According to HSE06//r2SCAN+rVV10, the reaction HF(g) → F(surface) + 1/2 H2(g) on GaAs(110) surface carrying 22.2 adsorbed fluorine atoms per nm², with no adsorbates beforehand (surface area of 1.35 nm² per cell) (remark: r2SCAN+rVV10 missed its lab check on metals; a rebuilt layer, which a real surface needn't reach) has a mean reaction energy (from zero up to this coverage) of -0.31 eV.

According to RPBE//r2SCAN+rVV10, the reaction HF(g) → HF(surface, split or whole) on (10-10) surface of GaN, capped with one OH per top-layer Ga and one H per top-layer N, after uptake of 1.0 HF per nm² (surface area of 0.99 nm² per cell) (remark: not checked against measurements; a rebuilt layer, which a real surface needn't reach) has a mean reaction energy (from zero up to this coverage) of -1.02 eV.

At the ωB97X-D3(BJ) level, the transition state of the gas-phase abstraction Pt(CH3)2(cod) + O → Pt(CH2)(CH3)(cod) + OH (triplet path; cod: 1,5-cyclooctadiene) shows a magnitude of the imaginary frequency of 1828 cm-1, a Pt-O distance (additional bond between the two reactants) of 2.28 Å, a Pt-O Mayer bond order (additional bond between the two reactants) of 0.60, a C-O distance (additional bond between the two reactants) of 2.31 Å, a C-O Mayer bond order (additional bond between the two reactants) of 0.13 and a total Hirshfeld charge on the first reactant's atoms of 0.31 e.

According to optB86b-vdW on r2SCAN geometries, vacancy-mediated Sb diffusion in cubic TiC (#225) (substituting for C, as a complex with a vacant C site) (remark: the same calculation in r2SCAN missed its lab check) has an activation energy of diffusion at a fixed vacancy concentration of 2.80 eV.

According to HSE, Zr-site Be (BeZr) in m-ZrO2 (spin-1/2 center with charge -1 and roughly C1 symmetry) (remark: this charge is never the stable one) has a net spin on all the Be atoms of 0.00 electrons, a net spin on all the O atoms of 1.03 electrons and a net spin on all the Zr atoms of -0.03 electrons.

At the PBEsol on HSE06 geometries level, the Ga–N complex (GaMg–NO) in rock-salt MgO (charge -1, spin 1/2, about C4v symmetry, nucleus: Ga with 1 N at 1.90 Å and 4 O at 2.22 Å, part of the defect and with the most spin) (remark: this charge is never the stable one; the isotropic part lacks core polarization) shows an isotropic ⁶⁹Ga hyperfine coupling a of 4801 MHz and an axial ⁶⁹Ga hyperfine coupling b (A∥ = a + 2b) of 38.1 MHz.

At the rev-vdW-DF2 level, the reaction CH3OH* → CH3O* + H* on Si/Ti-terminated Ti5Si3(0001) (remark: the program warned about an electronic state; the saddle is mainly another motion than the bond's breaking) shows a O-H distance in the transition state (breaking bond) of 1.03 Å, a magnitude of the transition state's imaginary frequency (rigid slab) of 59 cm-1, a net Bader charge on the adsorbate in the transition state of -0.18 e and a zero-point correction to the forward barrier of -0.09 eV.

At the PBEsol (partly with r2SCAN force constants) + T-matrix and Boltzmann transport level, O-site As (AsO) in rhombohedral GaInZnO4 (#160) (ordered model, O site with 1 Ga and 3 Zn neighbors, q = -1, defect density 1e20 cm⁻³, without phonon-carrier scattering, isotropic average) (remark: the same calculation in r2SCAN missed its lab check on dopants that give free carriers; the defect's scattering is probably a little low; the change in the bonds probably reaches beyond the atoms calculated; the real, disordered material conducts heat much less well) shows a lattice thermal conductivity at 300 K (with only the defect's force-constant change) of 17.4 W/(m K).

At the HSE06-D3//r2SCAN+rVV10 level, acetic acid adsorbed on bare Ge(111), with adatoms and rest atoms (2×2) (coverage 0.60 per nm², intact) (remark: the same calculation in r2SCAN+rVV10 missed its lab check; at best metastable, as a reacted form is lower in r2SCAN+rVV10) shows an adsorption energy (negative if bound) of -0.51 eV.

According to RPBE on r2SCAN geometries, Ti-site Mg (MgTi) in hexagonal AlTi2N (#194) (remark: not checked against measurements) has a solution energy (against bulk Mg and bulk Ti) of 1.85 eV.

At the HSE06 ΔSCF on r2SCAN+rVV10 geometries level, a C atom (in C8H26N4Zr; bonded to 3 H and N; one of 8 alike) of reacted Zr(NMe2)4 (turned into C8H26N4Zr (with H2 from the slab, on O)) on (-111) face of monoclinic-phase HfO2 hydroxylated to 2.3 terminal and 2.3 bridging OH nm⁻² with 2.3 coadsorbed H2O nm⁻² (surface concentration Γ = 0.76 nm⁻²) (remark: its lab check passed, but had no case like this; other products may be lower) shows a core-level C 1s binding energy (from the vacuum level of the adsorbate-free surface, calibrated to one measured line) of 291.19 eV.

According to ωB97M-V//ωB97X-D3(BJ), the gas-phase dissociation Hf(NMe2)3(NSi2H6)⁺ (rearranged) → Hf(NMe2)3⁺ + NSi2H6 (remark: not checked against measurements) has a dissociation energy at 0 K of 3.27 eV.

At the rev-vdW-DF2 on r2SCAN+rVV10 geometries level, the reaction Si-O + H2O → Si-OH + H-O of one molecule with one Si-O bond in amorphous TiSi2O6 (at one 1.61 Å bond picked as typical, with the attacked Si bonded to 4 O, and the leaving O to 2 Si at an angle of 134° to the bond) (remark: not checked against measurements; a learned potential made the glass; other bonds change too; the search is unsure in glasses with a metal; counted from a lower form of the glass) shows an energy of the molecule beside the bond before it reacts (relative to the free gas and the empty glass) of -0.73 eV.

At the r2SCAN+rVV10 level, the reaction Zn(C2H5)2(g) → ZnC2H5* + C2H5* (dissociative adsorption; ZnC2H5 goes to the Al adatom and C2H5 to the Al rest atom) at an adatom and the nearest rest atom (bare Al and bare Al) on clean AlN(0001) (2×2) Al-adatom surface (in-plane supercell area of 1.00 nm²) shows a length of the new Zn-Al bond in the product of 2.69 Å and a length of the new C-Al bond in the product of 2.01 Å.

According to r²SCAN, K substituting for Ta in amorphous Ru37Ta37N26 (sample mean, one value per site) (remark: a learned potential made the glass) has a Bader charge of K of 0.68 e, a Bader volume of K of 15.0 Å³, a magnetic moment of K of 0 μB and a distance from K to its nearest atom of 2.51 Å.

At the PBEsol on rescaled r2SCAN geometries level, an unsupported (0001) film with a thickness of 3.02 nm, made of hexagonal MoP (#187) (ordered array of 5.5 hydrogen adatoms per nm² on the upper face of 19 atomic layers ending in molybdenum on both sides) (remark: not checked against measurements) shows an adsorption energy per H atom (against ½ H2, negative if bound, without zero-point energy) of -0.98 eV.

According to r²SCAN, the fcc Ir(111)/hcp Ru(0001)/fcc Ir(111) junction with 7 atomic layers of Ru (listed from the bottom up, strained by up to 0.4%, close-packed rows parallel, the two leads twinned) (remark: this method missed its lab check; an idealized interface) has a work of adhesion (between the Ru and the upper Ir) of 5.50 J/m².

At the HSE level, a vacancy on the Si site near the interface of the HfO2/SiO2 layers on Si(110) (in Si, 2.8 Å from interface 1 (upper Si(110) face in contact with SiO2), site coordinated by 4 Si) (remark: one site in one model; one charge is only metastable; this method missed its lab check) shows a transition level above valence band of Si (0/-2) of 1.30 eV, a transition level below conduction band of Si (0/-2) of -0.17 eV, a transition level above valence band of amorphous SiO2 (0/-2) of 4.84 eV, a transition level below conduction band of amorphous SiO2 (0/-2) of 2.63 eV, a transition level above valence band of amorphous HfO2 (0/-2) of 4.16 eV and a transition level below conduction band of amorphous HfO2 (0/-2) of 1.40 eV.

According to r2SCAN with a full core hole, an O atom (neighbours Ga at 1.80 Å (which has 4 O), Zn at 2.08 Å (4 O), In at 2.12 Å (5 O)) in a-In–Ga–Zn–O with cation ratio In:Ga:Zn = 4:2:3 (no defects, quench #6, broadening = 1 eV, energy calibrated to expt. ZnO peak) (remark: not checked against measurements; a learned potential made the glass) has a peak cross-section of the O K-edge absorption (1st of 3 peaks) of 1.17 Mb, a peak cross-section of the O K-edge absorption (2nd of 3 peaks) of 0.38 Mb and a peak cross-section of the O K-edge absorption (3rd of 3 peaks) of 0.49 Mb.

According to CCSD(T)//ωB97X-D3(BJ), the gas-phase ion-pair formation e⁻ + CrCpF → CrCp⁺ + F⁻ + e⁻ (remark: not checked against measurements) has a thermochemical threshold energy at 0 K of 8.71 eV.

At the ωB97M-V/C-PCM//B3LYP-D4 level, the aqueous cleavage of the Ge-O bond of Ge(OH)3-OSiH3 (a cluster model of SiGe's oxide) by water (no further explicit waters, etchant at 1 mol/L, direct path with no adduct) (remark: this method missed its lab check) shows a Gibbs energy of the reactant complex relative to the separated reactants (25 °C) of 11.4 kJ/mol, a Gibbs energy of the transition state relative to the separated reactants (Ge-O forms, Ge-O breaks and H transfer, 25 °C) of 103.1 kJ/mol and a Gibbs energy of the product complex relative to the separated reactants (25 °C) of 26.0 kJ/mol.

According to DD-RSH-CAM, interstitial B in InAl3P4 (P-43m) (an ordered alloy) has a distance from the B atom to its nearest neighbour, P (charge +3) of 2.08 Å, a distance from the B atom to its nearest neighbour, P (charge 0) of 1.89 Å and a distance from the B atom to its nearest neighbour, P (charge -1) of 1.95 Å.

At the RPBE//r2SCAN+rVV10 level, the ligand transfer F* + WCl6 → Cl* + WFCl5, which hands Cl to a top Hf atom (originally bonded to 6 F) on (100) facet of HfF4 (surface area of 1.52 nm² per cell) (remark: r2SCAN+rVV10 missed its lab check on barriers) shows an activation barrier (from the adsorbed state) of 0.82 eV, a transition-state energy (relative to the separated reactants) of 1.39 eV and a reverse barrier (from the adsorbed products) of 0.76 eV.

According to PBEsol ΔSCF on r2SCAN+rVV10 geometries, a C atom (in C2H7NSi; bonded to 3 H and N; one of 2 alike) of the adsorbed product of the step N-SiH(NMe2)2* + H → N-SiH(NMe2)* + HNMe2 (earlier: SiH(NMe2)3 binds at N-H and loses NMe2 as HNMe2) on β-Si3N4(0001) termination carrying 6.0 NH2 + 6.0 NH per nm² (surface concentration Γ = 0.67 nm⁻²) (remark: its lab check passed, but had no case like this; the product may have lower forms) has a core-level C 1s binding energy (from the vacuum level of the adsorbate-free surface, calibrated to one measured line) of 290.02 eV.

At the HSE level, Al on Si's site next to interstitial Li in α-quartz SiO2 (P3221) (charge +1, spin 1/2, about C1 symmetry, nucleus: Al with 4 O at 1.67 to 1.82 Å and 1 Li at 2.58 Å, part of the defect, 1.82 Å from the atom with the most spin) (remark: HSE06, which gave the structure, may spread the hole too far; the isotropic part lacks core polarization) shows an isotropic ²⁷Al hyperfine coupling a of -23.9 MHz and an axial ²⁷Al hyperfine coupling b (A∥ = a + 2b) of 1.23 MHz.

According to r2SCAN on HSE06 geometries, the Al–N complex (AlTi–NO) in anatase (TiO2) (charge +1, spin 1/2, about Cs symmetry, nucleus: Ti with 6 O at 1.82 to 2.16 Å, 3.13 Å from the atom with the most spin) (remark: in a test radical the isotropic part was over 25% off the all-electron value) has an isotropic ⁴⁷Ti hyperfine coupling a of 1.62 MHz and an axial ⁴⁷Ti hyperfine coupling b (A∥ = a + 2b) of 0.14 MHz.

According to r2SCAN+rVV10, HfI4 on H-terminated Si(111), all top-layer Si dangling bonds capped by H (molecular adsorbate, areal density 0.87 nm⁻²) has a net Bader charge on the adsorbate of 0.02 e and a vacuum level shift on adsorption of -0.04 eV.

According to rev-vdW-DF2, an ordered monolayer of the phosphonic acid C6H7O3P (R-PO(OH)2 → RPO3H* + H*, R = phenyl, H* on a surface anion) on clean RuO2(110) (surface density 2.55 molecules per nm², 1 in each cell) (remark: not checked against measurements; r2SCAN+rVV10's magnetism here may be an artefact) has a work function of the uncoated surface of 5.68 eV.

According to r²SCAN, an extra Ga atom in amorphous Ru70Ta30 (relaxed from the largest voids, mean over sites) (remark: not checked against measurements; a learned potential made the glass) has a solution energy (against bulk Ga) of -0.49 eV.

According to r²SCAN, a (111)-oriented cubic BeTe surface (#216) (slab thickness 19.6 Å, surface cell 1×1, ions relaxed, plane spacing d = 2.45 Å at the cut, as-cut terminations Be and Te, Te side, Be atom at depth 0.96 Å (outermost atom at 0)) (remark: may depend on the slab's thickness) has an outward displacement from the bulk site of 0.04 Å, a lateral displacement from the bulk site of 0.00 Å, a Bader charge of 1.50 e, a shortest Be-Te distance of 2.47 Å and an atomic magnetic moment of 0.00 μB.

At the r2SCAN+rVV10 level, the reaction Ti-O + NH3 → Ti-NH2 + H-O of one molecule with one Ti-O bond in glassy SrTiO3 (one typical site, d(Ti–O) = 1.83 Å, ∠Ti–O–X = 90°, 94° and 129° to this bond, attacked Ti coordination 5 O, leaving O coordination 2 Ti + 2 Sr) (remark: barely checked against measurements; a learned potential made the glass; other bonds change too; probably about 0.2 eV too low, to judge by coupled cluster on molecules; the search is unsure in glasses with a metal; includes the molecule's move from another atom, where it may react more easily; the attacked bond doesn't fully break) shows an activation barrier (from the molecule's lowest state beside the bond) of 1.08 eV.

According to HSE06 on r2SCAN geometries, a Zn atom (bonded to 4 O; 2.54 Å from the defect) at interstitial H (charge +1; as a hydroxyl; nearest metals Zn at 2.3 Å, Zn at 2.4 Å, Zn at 2.5 Å, Zn at 2.5 Å and Zn at 2.8 Å) in amorphous In-Zn oxide (In:Zn = 1:5) (remark: such values missed their lab check; a learned potential made the glass) has a quadrupole coupling C_Q of ⁶⁷Zn of 20.0 MHz.